Computed values

According to vdW-DF-cx, Ni₂NbTaSi₂ [#31] (at 8 GPa) has a density of states within about 0.4 eV of the Fermi level of 0.573 states/eV per atom.